Simulation summary

At the r²SCAN level, rutile iridium dioxide (uniaxial ε_[110] = -3%, ε⊥ = 0) shows an average distance from each atom to its closest neighbor of 1.935 Å, a d_min(Ir–first shell) of 1.909 Å and a longest Ir–neighbour distance in the first coordination sphere of 1.992 Å.
At the GGA-PBE level, InCu3O2 in R-3m shows an E_form of -0.4 eV atom⁻¹.
At the LDA level, MoV4N5 in R-3m (P = 8 GPa) shows a mean atomic volume of 8 Å3/atom.
At the GGA-PBE level, Mg2ScV in Pmmm (AFM stacking of FM (100) layers) shows a mean atomic volume of 21 Å3/atom.
According to PBE+D3(BJ), WMoSe2Te2 in P-6m2 (remark: without LO-TO splitting) has a highest optical phonon frequency at Γ of 336 1/cm.
At the r²SCAN level, hcp Cu in P63/mmc (+3% uniaxial strain along [11-20]) (remark: without LO-TO splitting) shows a highest optical phonon frequency at Γ of 257 1/cm.
Measurements on LiIn (β-brass type, Pm-3m) find a bulk modulus of 46 GPa (high-pressure phase, zero-pressure value from fit). At the GGA-PBE level, LiIn in Pm-3m (same cell size and shape as RhIn) shows a bulk elastic modulus of 61 GPa.
At the PET-OMat-S+D3(BJ) (machine-learned potential) level, β-gallium(II) selenide in P6_3/mmc (+1.6% isotropic strain within the (0001) plane) shows a lowest Γ-point phonon frequency excluding acoustic modes (imaginary reported as negative) of 18.64 1/cm.